Calculated properties

crystal  symmetry  method  remark  result  experimental value
In2Au2Mg5  No. 64  r2SCAN meta-GGA  -  volume 22.0 Å³/atom  -
AlGa2V3  No. 65  r2SCAN meta-GGA  -  electrons per atom (filled shells, V 3d) 3.9; band centre from the Fermi level (filled shells, V 3d) -2.04 eV; electrons per atom (filled shells, Ga 4s) 1.1; band centre from the Fermi level (filled shells, Ga 4s) -7.60 eV; electrons per atom (filled shells, Ga 4p) 2.5; band centre from the Fermi level (filled shells, Ga 4p) -3.87 eV  -
RhFe4Hf  No. 216  r2SCAN+SOC  -  orbital moments (spins along a, Hf) -0.032 μB; orbital moments (spins along a, Fe) 0.049 μB; orbital moments (spins along a, Rh) 0.094 μB  -
Mn2CuCaBa2F14  No. 15  r2SCAN+U  -  mean electron effective mass 40.00 m_e  -
Zn6PdIr  No. 25  r2SCAN meta-GGA  -  absorption of a small sphere in water (400 to 700 nm) 19 μm²/μm³; absorption of a small sphere in water (700 to 1350 nm) 4.4 μm²/μm³  -
LaCa3Sr2Te6  No. 12  r2SCAN+rVV10  -  nearest neighbours (Ca–Te) 3.17 Å; nearest neighbours (La–Te) 3.25 Å; nearest neighbours (Sr–Te) 3.28 Å  -
U  No. 63  r2SCAN meta-GGA  metallic, and in good metals electrons carry most of the heat  bulk over shear modulus 1.32; longitudinal sound speed 4.00 km/s; transverse sound speed 2.46 km/s; mean sound speed 2.71 km/s; Debye temperature 300 K; minimum lattice thermal conductivity 0.68 W/(m K)  longitudinal speed of sound 3.38 km/s, transverse speed of sound 2 km/s (polycrystal, 293 K), Debye temperature 246 K (orthorhombic (α), 0 K, from elastic constants)
Bi2AuRh2  No. 127  r2SCAN meta-GGA  -  states at Fermi level with spin-orbit coupling 0.61 per eV per atom  -
TaZr2La3N6  No. 12  r2SCAN meta-GGA  -  unscreened plasma energy of free electrons 4.92 eV; least unscreened plasma energy over polarisations 4.70 eV; lowest plasmon 13.66 eV; plasmonic quality −ε1/ε2 at 633 nm 1.6; sunlight absorbed by an opaque piece 40 %; daylight through a 10 nm film 77 %  -
Y8SiSe3S3  No. 166  r2SCAN meta-GGA  -  shear modulus 47.8 GPa; Young's modulus 119 GPa; Poisson ratio 0.24; density 4.93 g/cm³; hydrostatic bulk modulus 77.6 GPa; universal anisotropy index 0.52  -
YbSnTeO6  P312  r2SCAN meta-GGA  -  nearest neighbours (Te–O) 1.98 Å; nearest neighbours (Sn–O) 2.08 Å; nearest neighbours (Yb–O) 2.36 Å  -
Ru3Mo  No. 25  r2SCAN meta-GGA  -  formation energy -0.01 eV/atom  -
AlCo2Ho6  No. 71  r2SCAN meta-GGA  -  mean Bader charge (Ho) 0.95 e; mean Bader charge (Co) -1.87 e; mean Bader charge (Al) -1.94 e  -
Y3Pd3Cu  Imm2  r2SCAN meta-GGA  -  reflectance (450 nm) 48 %; reflectance (550 nm) 46 %; reflectance (633 nm) 54 %; reflectance (650 nm) 55 %  -
C10H6I2  No. 9  r2SCAN+rVV10  -  nearest neighbours (C–H) 1.08 Å; nearest neighbours (C–C) 1.38 Å; nearest neighbours (C–I) 2.07 Å  -
Rh2Ta  No. 12  r2SCAN meta-GGA  -  mean Bader charge (Ta) 1.50 e; mean Bader charge (Rh) -0.75 e  -
Ra2AcAg5S6  C2/m  r2SCAN+rVV10  -  volume 24.6 Å³/atom  -
In2ZnRh2Mg5  No. 127  r2SCAN meta-GGA  -  mean Bader charge (Mg) 1.45 e; mean Bader charge (Rh) -2.41 e; mean Bader charge (Zn) -1.60 e; mean Bader charge (In) -0.42 e  -
Al6GaAg2  No. 71  r2SCAN meta-GGA  -  unscreened plasma energy of free electrons 8.77 eV; least unscreened plasma energy over polarisations 7.99 eV; lowest plasmon 14.98 eV; plasmonic quality −ε1/ε2 at 633 nm 1.2; sunlight absorbed by an opaque piece 15 %; daylight through a 10 nm film 11 %  -
MoTiRb2N4  No. 82  r2SCAN shifted to the HSE06 gap  -  refractive index at long wavelengths 2.53; electronic permittivity 6.41; refractive index at 589 nm 2.90; birefringence at long wavelengths 0.003; birefringence at 589 nm 0.020; onset of direct absorption at 1 per μm 2.47 eV  -
SnLiCsSe2  No. 12  r2SCAN+rVV10  -  formation energy -1.05 eV/atom  -
GaPd2Sm  No. 62  r2SCAN meta-GGA  -  elastic constant (C44) 34.9 GPa; elastic constant (C55) 47.2 GPa; elastic constant (C66) 39.2 GPa  -
InCuNa2F8  No. 2  r2SCAN meta-GGA  -  formation energy -2.45 eV/atom  -
Al2PdIr2CrTi2  No. 115  r2SCAN meta-GGA  -  shear modulus 81.6 GPa; Young's modulus 215 GPa; Poisson ratio 0.32; density 10.1 g/cm³; hydrostatic bulk modulus 197 GPa; universal anisotropy index 1.4  -